1. MnTiSb (P4/nmm, tetragonal), +1.12% shear deformation between [001] and [100]: DFT-r2SCAN average nearest-neighbor distance 2.563 Å, shortest Sb–neighbor distance in the first coordination shell 2.628 Å, longest center-to-vertex distance in the Sb coordination polyhedron 3.110 Å
2. Ni<sub>6</sub>VNb (P-6m2, hexagonal): DFT-PBEsol density of states within about 0.2 eV of the Fermi energy 0.759 states/eV per atom
3. Cu<sub>8</sub>Ag (P-31m, trigonal): MVS (remark: doubtful: the k-mesh, or the interpolation on it, may be too coarse) density of states within about 0.2 eV of the Fermi energy 0.246 states/eV per atom
4. B<sub>2</sub>PSb (P3m1, trigonal): DFT-PBEsol single-crystal elastic constant C44 88.51 GPa, Hill-averaged Poisson ratio 0.180, estimated Vickers hardness (empirical correlation) 15.85 GPa, longitudinal wave speed c<sub>L</sub> in a polycrystal 7.362 km/s, isotropic aggregate V<sub>S</sub> 4.598 km/s, elastic-constant Debye temperature T<sub>D</sub> 617.3 K
5. CuNi<sub>4</sub>Sr<sub>2</sub>Sb<sub>3</sub> (P-4m2, tetragonal): DFT-PBEsol E<sub>f</sub> -0.47 eV/atom
6. CdCa (Fd-3m, cubic): PET-MAD-S 1.6 (machine-learned potential) E<sub>f</sub> -0.24 eV/atom
7. CrBrI<sub>2</sub> (Amm2, orthorhombic): DFT-HSE06 (remark: not the ground state) calculated bandgap 1.61 eV
8. CeCs<sub>2</sub>Cl<sub>6</sub> (Fm-3m, cubic): DFT (LDA) calculated bandgap 1.82 eV